Calculated properties

Formula  Symmetry  Functional  Frequency of the lowest Γ-point optical mode (negative values denote imaginary frequencies) [cm⁻¹]
arsenic pentasulfide  Fdd2  DFT (LDA)  40.26